Calculated properties

## a shorted capacitor of wurtzite Al0.67Sc0.33N (0001) on Pt(111) and under Zr-ended ZrN(111), 8 cation planes thick, ordered alloy with zigzag chains of the rarer cation, fcc Pt and rock-salt ZrN strained to fit the film, abrupt single-domain model, polarized away from the top interface, at the interface that the polarization points away from
r2SCAN+rVV10 results
remark: not checked against measurements
Al(film)–Zr(electrode) contacts per unit interface area: 21.7 per nm²
d_min(Al_film–Zr_electrode): 3.26 Å
mean separation of film Al and electrode Zr atoms in contact across the interface: 3.28 Å